Compound; Symmetry; Case; Functional; Remark; Formation enthalpy [eV]
ScNi2Au; P4/mmm; neutral Au vacancy, 32-atom cell, from the pure elements; vdW-DF; doubtful: it includes the strain energy of another functional's geometry; 1.3
ScSbSeTe2; P1, no. 1; neutral vacant Sc site (site 3 of 3), relative to the pure elements, supercell of 30 atoms; rVV10; doubtful: the cell, or its vacuum, may be too small for this result; 4.4
La2Ru2Al; Immm, no. 71; neutral vacant Al site, relative to the pure elements, supercell of 35 atoms; PET-OMAD-S (machine-learned potential); -; 2.2
Cd5ZnS6; Pm, no. 6; neutral Cd self-interstitial, relative to the pure elements, supercell of 24 atoms; MACE-MPA-0 (machine-learned potential); -; 2.4
K2Na2SSe; P4mm, no. 99; neutral H interstitial defect, relative to the pure elements, supercell of 24 atoms; PET-OMat-S (machine-learned potential); -; 1.5
Sc3GaO6; Cmc21, no. 36; neutral vacant O site (site 3 of 4), relative to the pure elements, supercell of 40 atoms; HSE06; -; 6.4
Pt5PbSi; P4/mmm, no. 123; neutral vacant Pt site (11-fold site), relative to the pure elements, supercell of 28 atoms; PET-MAD-S 1.6 (machine-learned potential); -; 1.1
MoVS2Se2; P-6m2, no. 187; neutral Se-on-S antisite, relative to the pure elements, supercell of 24 atoms; LDA; doubtful: it includes the strain energy of another functional's geometry; 0.3
Mg2Pt3Si; R-3m; neutral Mg-on-Si antisite, 24-atom cell, from the pure elements; PBEsol; -; 0.8
SnSi5C2Ge4; P3m1; neutral C vacancy (4-fold site), 36-atom cell, from the pure elements; r2SCAN; -; 0.1
Al2AsSb; Pmm2; neutral H interstitial, 48-atom cell, from the pure elements; PBEsol; doubtful; 1.0
YMn2B2; I4/mmm, no. 139; neutral vacant Mn site, relative to the pure elements, supercell of 25 atoms; PBEsol; -; 2.2
Ti2Pt3Pd3; P63/mmc, no. 194; neutral Pd-on-Ti antisite (site 1 of 2), relative to the pure elements, supercell of 48 atoms; r2SCAN+SOC; doubtful: it includes the strain energy of another functional's geometry; 3.3
La5Pb3Se; P63/mcm, no. 193; neutral Xe interstitial defect, relative to the pure elements, supercell of 36 atoms; rVV10; doubtful: it includes the strain energy of another functional's geometry; 4.2
HfV6P4; P-6m2, no. 187; neutral vacant vanadium site (11-fold site), relative to the pure elements, supercell of 33 atoms; HSE06; doubtful: it includes the strain energy of another functional's geometry; 2.9
TiCoSn; P63/mmc; neutral Ti-on-Co antisite, 36-atom cell, from the pure elements; r2SCAN; doubtful; 0.1
AgCu5; P4/mmm, no. 123; neutral vacant Cu site (site 1 of 3), Ag-rich limit, 54-atom supercell; r2SCAN; -; 1.2
cubic InAs; F-43m, no. 216; neutral vacant In site, As-rich limit, 32-atom supercell; r2SCAN; doubtful; 2.8
CaMg8Al4; C2/m; neutral Ca-on-Mg antisite (14-fold site), 26-atom cell, from the pure elements; LDA; doubtful: it includes the strain energy of another functional's geometry; -0.3
SnSi5Ge6; P2, no. 3; neutral Sn-on-Ge antisite (next to 4 Si), relative to the pure elements, supercell of 24 atoms; PET-OMat-S (machine-learned potential); -; 0.4
Ti2Mo8Ge3Si3; P1; neutral Ti vacancy, 32-atom cell, from the pure elements; LDA; doubtful: it includes the strain energy of another functional's geometry; 2.9
Ga8Te3Se4S; Pm, no. 6; neutral S-on-Te antisite (site 2 of 3), relative to the pure elements, supercell of 32 atoms; r2SCAN+D3(BJ); -; -0.8
Ir8Co; I4/mmm, no. 139; neutral Co-on-Ir antisite (next to 2 Co and 10 Ir), Ir-rich limit, 27-atom supercell; PBEsol; -; 0.1
L12 YPd3; Pm-3m, no. 221; neutral vacant Pd site, Pd-rich limit, 32-atom supercell; r2SCAN+D3(BJ)-ATM; -; 1.7
Y6In2O; Fm-3m, no. 225; neutral vacant Y site, relative to the pure elements, supercell of 36 atoms; LDA; doubtful: it includes the strain energy of another functional's geometry; 1.8
HfZrGe2O8; Pm, no. 6; neutral H interstitial defect, relative to the pure elements, supercell of 24 atoms; rev-vdW-DF2; doubtful: it includes the strain energy of another functional's geometry; 1.2
CaMg6In4; P-6m2, no. 187; neutral vacant In site (6-fold site), relative to the pure elements, supercell of 33 atoms; PET-OMat-S (machine-learned potential); -; 0.9
Zn2SnAs3; Cc, no. 9; neutral vacant Sn site, relative to the pure elements, supercell of 36 atoms; PET-MAD-S 1.6 (machine-learned potential); -; 0.8
Pb3SnSe2Te2; R3m; neutral Te-on-Se antisite (next to 6 Pb), 32-atom cell, from the pure elements; PET-MAD-S 1.6 (machine-learned potential); -; 0.4
ZrTiPd; P4/mmm, no. 123; neutral vacant Ti site, relative to the pure elements, supercell of 54 atoms; r2SCAN+SOC; -; 2.6
CaCuSn; P31m, no. 157; neutral vacant Sn site, relative to the pure elements, supercell of 27 atoms; PET-OMAD-S (machine-learned potential); -; 1.8
Pd2Sn4Sb; R-3m; neutral Sn-on-Sb antisite, 28-atom cell, from the pure elements; r2SCAN; -; -0.1